Computed values

We ran optB88-vdW//rev-vdW-DF2 on the reaction Ru(CH3NC(CH2)NCH3)(Me-amd)(CO)2* → Ru(Me-amd)(CO)2* + CH3NC(CH2)NCH3* on Ru(10-11) (Me-amd: N,N'-dimethylacetamidinate) (remark: the same calculation in rev-vdW-DF2 missed its lab check) and found that its ETS − EIS, with the adsorbed reactant as initial state is 0.66 eV.

We ran rev-vdW-DF2 on loss of one H atom from adsorbed CH3CH2C to the surface, forming CH3CHC* and H*, on Si-terminated TaSi2(10-12) (remark: this method missed its lab check) and found that its ETS − EIS, with the adsorbed reactant as initial state is 0.75 eV.

We ran optB88-vdW//rev-vdW-DF2 on the decomposition SiH2I* → SiHI* + H* over Si-terminated PtSi(011), indexed with b < a < c (remark: the same calculation in rev-vdW-DF2 missed its lab check) and found that its ETS − EIS, with the adsorbed reactant as initial state is 0.58 eV.

We ran rev-vdW-DF2 on the reaction C2* → 2 C* on Si-terminated MnP-type RhSi(011) (axes b < a < c) (remark: this method missed its lab check; the surface itself rearranges) and found that its ETS − EIS, with the adsorbed reactant as initial state is 2.64 eV.